DFT results

## Ag4ClI3 (space group P3m1), +2% uniaxial strain along [11-20]
PBE+D3(BJ) results
average lateral strain: -0.827 %

## rhodochrosite (MnCO3) (space group R-3c), spins alternating (10-10) planes
PBE results
calculated density: 3.608 g/cm3
average nearest-neighbor distance: 1.480 Å
observed: MnCO3 (rhodochrosite, R-3c): density = 3.67 g/cm³

## HfTaN2 (space group P-6m2), at 4 GPa
PBEsol results
mean density of states in a window of roughly ±0.2 eV centred on EF: 0.315 states/eV per atom
⟨vF⟩: 5.034 10⁵ m/s

## SnSi5 (space group P3m1, #156)
GFN1-xTB (tight binding) results
lowest zone-centre optic mode frequency (negative when imaginary): 51.84 1/cm

## CaLaNi2S6 (space group Fm-3m)
PBEsol results
E_f: -0.9 eV per atom

## fcc iron (space group Fm-3m, #225)
r²SCAN+rVV10 results
remark: not the ground state
mean density of states in a window of roughly ±0.2 eV centred on EF: 0.805 states/eV per atom
⟨vF⟩: 4.359 10⁵ m/s
spin polarization P close to the Fermi level: -68.16 %
maximum site-projected spin moment: 2.846 μ_B
observed: ordered moment = 0.7 μB (fcc, for Fe, metastable fcc phase)

## D03 LaMg3
PBE results
mean density of states in a window of roughly ±0.2 eV centred on EF: 0.518 states/eV per atom
⟨vF⟩: 5.426 10⁵ m/s

## Mg4CaBaP4 (space group P2/m, #10), +2% biaxial strain in the (100) plane
PBEsol results
atomic volume: 24 Å3/atom